crystal	space group	theory	remark	result
UPmBa2O6	Fm-3m, cubic	r2SCAN+U	-	total magnetic moment without the 4f contribution 0.00 μB per formula unit
Ag2BaTeSe4	I222, orthorhombic	r2SCAN+rVV10	-	E_f -0.6 eV atom⁻¹
Ti3Cu5	Fmmm	DFT (r2SCAN)	-	DOS at the Fermi level 0.72 per eV per atom
ordered CuSe0.5S1.5	Pm, monoclinic	hybrid DFT (HSE06)	-	calculated band gap E_g 0.0 eV
Dy3Cu3Sb4	I-43d	DFT (r2SCAN)	4f levels left out	calculated band gap E_g 0.4 eV
Li4Hg	I4/m	DFT (r2SCAN)	-	DOS at E_F with SOC 0.37 per eV per atom
PdRe3	P63/mmc, hexagonal	DFT (r2SCAN)	-	interband ε_2 at 3 eV 33; interband ε_2 at 5 eV 16
GaInZnTeSe3	P1, triclinic	r2SCAN+rVV10	-	hole effective mass at 27 degrees from the crystallographic c direction 0.24 mₑ; hole effective mass m_h* at 24° from the b* axis 1.3 mₑ; hole effective mass m_h* at 34° from the (100) normal 3.3 mₑ
RhPd2Se2	Ibam, orthorhombic	DFT (r2SCAN)	-	absorption cross section per unit volume of a small sphere in water from 400 to 700 nm 16 μm²/μm³; absorption cross section per unit volume of a small sphere in water from 700 to 1350 nm 4.6 μm²/μm³
Ag3CoLa4	P4/mmm, tetragonal	DFT (r2SCAN)	-	electron occupation of the 4d subshell per silver atom 9.7; occupied Ag 4d band centre relative to E_F -5.10 eV
Au3Ag2Sr	P6/mmm, hexagonal	DFT (r2SCAN)	-	daylight transmittance of a 10 nm film 51 %; hyperbolic spectral bandwidth Δ(ħω) 0.00 eV; absorptive part ε_2 of the interband dielectric function averaged from 800 to 2500 nm 20
Ac2LaK3S6	C2/m, monoclinic	r2SCAN+rVV10	-	m_h* along b 3.0 mₑ; hole mass m_h at 24 degrees from [101] 3.1 mₑ; hole mass m_h at 18 degrees from [10−1] 5.8 mₑ
C16Cl6F4	P21/c	r2SCAN+rVV10	-	E_f -0.3 eV atom⁻¹
vacancy-ordered double perovskite potassium hexachlorotitanate	-	DFT (r2SCAN)	-	r2SCAN band gap before spin-orbit correction 2.35 eV
HfSc4N4	R-3m, rhombohedral	DFT (r2SCAN)	-	unscreened free-electron (Drude) plasma energy 3.64 eV; smallest principal value of unscreened ħω_p 1.89 eV; lowest plasmon excitation energy 13.77 eV; plasmonic figure of merit −ε′/ε″ at 633 nm 1.1; solar absorptivity of the opaque material 44 %; daylight transmittance of a 10 nm film 68 %
PuY6O12	R-3, rhombohedral	DFT (r2SCAN)	-	E above hull 0.0 meV/atom; cohesion energy 6.95 eV atom⁻¹; mass density 6.06 g/cc; energy of formation including the spin-orbit interaction -3.714 eV atom⁻¹